Crystal; Symmetry; Case; Functional; Result
MnMo; P4/nmm, No. 129; lattice parameters set to MnCr values; PBEsol+DMFT; "maximum PM-phase persistent d-shell moment 0.582 Bohr magnetons; max. d-shell μ_inst 1.951 Bohr magnetons; mass enhancement m*/m 1.513"
MnNi5Al4; P4/mmm; -; PBEsol+DMFT; "maximum PM-phase persistent d-shell moment 3.535 Bohr magnetons; max. d-shell μ_inst 3.689 Bohr magnetons"